LDA run on AgCu4Bi [F-43m], Pt substituting for Ag, 1 in 4 (remark: doubtful) finished: substitution energy = -0.2 eV
HSE06 run on ZnTiN2 [I-42d], C substituting for N, 1 in 16 finished: substitution energy = 4.1 eV
LDA run on Pd4CuIn3 [P4/mmm], Cd substituting for Pd (8-fold site), 1 in 16 (remark: doubtful: it includes the strain energy of another functional's geometry) finished: substitution energy = 1.6 eV
LDA run on Na3CrCl6 [P-31c], substitutional S on the Cl site, 1 in 24 (remark: doubtful: it includes the strain energy of another functional's geometry) finished: substitution energy = 2.6 eV
r²SCAN run on Co3Si2 [P-3m1], substitutional Al on the Si site, 1 in 12 finished: substitution energy = 0.9 eV
MACE-MPA-0 (machine-learned potential) run on RhCuAl2 [Fm-3m], substitutional Si on the Al site, 1 in 16 finished: substitution energy = 0.8 eV
GGA-PBEsol run on Ti2SiMoC4 [P3m1], substitutional Pb on the Si site (site 1 of 2), 1 in 6 finished: substitution energy = 2.3 eV
rev-vdW-DF2 run on Cd3HgS2Se2 [R3m], substitutional In on the Hg site, 1 in 4 (remark: doubtful: it includes the strain energy of another functional's geometry) finished: substitution energy = -0.6 eV
TM run on Y4SiAsS2 [P2/m], substitutional Sn on the Si site, 1 in 4 (remark: doubtful: it includes the strain energy of another functional's geometry) finished: substitution energy = 0.7 eV
HSE06 run on zirconium monosulfide (ZrS) [P4/nmm], substitutional Ti on the Zr site, 1 in 16 finished: substitution energy = 0.5 eV
r²SCAN run on andalusite (Al2SiO5), substitutional Ge on the Si site, 1 in 4 finished: substitution energy = 3.8 eV
PET-OMAD-S+D3(BJ) (machine-learned potential) run on BaYCuTe3 [Cmcm], substitutional As on the Te site (6-fold site), 1 in 18 finished: substitution energy = 1.0 eV